Computed values

Q: What does HSE06 give for the (20-1) face of monoclinic Cu2Sr2S3 in C2/m, No. 12 (outermost layer Cu, subsurface S, from the bulk band edges)?
A: The electron affinity is 3.02 eV.

Q: What does r2SCAN give for the (010) face of orthorhombic Zn3PtBa2 in Fmmm, No. 69 (outermost layer BaZn2, subsurface BaPtZn and, on the other side, outermost layer BaPtZn, subsurface BaZn2)?
A: The mean surface energy is 0.69 J/m² and the mean tensile surface stress averaged over directions is 0.2 N/m.

Q: What does HSE06 give for Te vacancy in Mg3CdTe4 in P-43m?
A: The transition level above valence band (+2/0) is 1.48 eV, the transition level below conduction band (+2/0) is 1.28 eV, the transition level above valence band (0/-1) is 2.57 eV and the transition level below conduction band (0/-1) is 0.19 eV.

Task: estimate the r²SCAN with HSE06 band edges result for substitutional gadolinium on the zirconium site (GdZr) in tetragonal Zr3GeO8 in I-42m, No. 121 (site 2a at 0 0 0).
Answer: unpaired electrons outside 4f shells (charge +1) 0.00, unpaired electrons outside 4f shells (charge 0) 1 and unpaired electrons outside 4f shells (charge -1) 0.00

Q: What does r2SCAN give for a dilute As dopant in orthorhombic Sc5Ge4 in Pnma, No. 62 (remark: it replaces Ge; with a chemical potential of -0.87 eV for the replaced atom)?
A: The heat of solution from its element is -2.23 eV.

Task: estimate the r²SCAN+U result for the (010) face of wolframite-type MoNiO4 (outermost layer 2 O, subsurface Ni).
Answer: outer atoms move out from slab middle (O) 0.01 Å

Q: What does r²SCAN with HSE06 band edges give for substitutional carbon on the germanium site (CGe) in orthorhombic Ba2Ge in Pnma, No. 62 (in the growth that favours it most) (remark: further charges may be stable)?
A: The formation energy with Fermi level at valence band top (charge +3) is 2.16 eV, the formation energy with Fermi level at valence band top (charge +2) is 1.82 eV and the formation energy with Fermi level at valence band top (charge +1) is 1.85 eV.

Q: What does r²SCAN with HSE06 band edges give for a nitrogen antisite on the zinc site (NZn) in trigonal Zn2MgN2 in P-3m1, No. 164 (in equilibrium with the phases into which the crystal would decompose) (remark: further charges may be stable)?
A: The formation energy with Fermi level at valence band top (charge +3) is 1.59 eV, the formation energy with Fermi level at valence band top (charge +1) is 2.50 eV, the formation energy with Fermi level at valence band top (charge 0) is 2.86 eV, the formation energy with Fermi level at valence band top (charge -1) is 3.73 eV, the formation energy with Fermi level at valence band top (charge -2) is 5.21 eV and the formation energy with Fermi level at valence band top (charge -3) is 7.14 eV.

Q: What does r2SCAN give for the (110) face of cubic Ni2Ta3Si in Fd-3m, No. 227 (outermost layer Ta2Ni2Si, subsurface Ni)?
A: The work function is 4.27 eV.

Q: What does r2SCAN give for the (001) face of tetragonal GaMnGe in P4/nmm, No. 129 (outermost layer Ga, subsurface Ge)?
A: The outer atoms move out from slab middle (Ga) is 0.11 Å.

Q: What does r²SCAN+rVV10 with HSE06 band edges give for Se on S's site in Ag3NbSe2S2 in Cmm2 (in the growth that favours it most) (remark: Its formation energy is below zero at every Fermi level, so either the crystal takes up this defect in bulk, or a competing phase that would limit it isn't listed)?
A: The formation energy with Fermi level in mid gap is -0.12 eV.

Task: estimate the r2SCAN result for the (010) face of triclinic Ni7CoSi8 in P-1, No. 2 (outermost layer Ni, subsurface Si, Si, Ni, Ni, Si and Ni).
Answer: outer atoms move out from slab middle (Ni) -0.35 Å